Calculated properties

At the TASK on r2SCAN geometries level, crystalline Si3Ge (P-4m2) with 7.5×10²⁰ cm⁻³ of V impurities at 2.08% Si-site occupancy (ordered alloy host, neutral dopants in a periodic supercell, site with 2 Si and 2 Ge neighbors, lattice fixed at undoped r2SCAN values, C_2v site, without spin-orbit coupling) (remark: not checked against measurements; another form is close in energy, and other methods may prefer it) shows a height of the conduction valley at 0.33 of the Γ-to-Z distance above the conduction band minimum in the pristine host of 0.254 eV and a doped-minus-undoped energy of the conduction valley at 0.33 of the way from Γ to Z relative to the conduction band edge of -0.068 eV.